DFT results

According to DD-PBE0 on HSE06 geometries, interstitial fluorine in bixbyite In2O3 (charge 0, spin 1/2, about C1 symmetry, nucleus: In with 6 O at 2.10 to 2.23 Å, 2.11 Å from the atom with the most spin) has a quadrupole coupling eQVzz/h of ¹¹⁵In of 144 MHz and a net spin on the atom (in its Voronoi cell) of -0.005 electrons.

At the PBEsol on HSE06 geometries level, a sulfur-for-oxygen substitution in InGaZnO4 (P2/m, #10) (Ga and Zn ordered in rows, charge +3, spin 1/2, on the O site with 3 In and 1 Zn at a mean 2.12 Å, about C1 symmetry, nucleus: In with 6 O at 2.14 to 2.23 Å, 4.22 Å from the atom with the most spin) (remark: this charge is never the stable one) shows a quadrupole coupling eQVzz/h of ¹¹⁵In of 177 MHz and a net spin on the atom (in its Voronoi cell) of 0.010 electrons.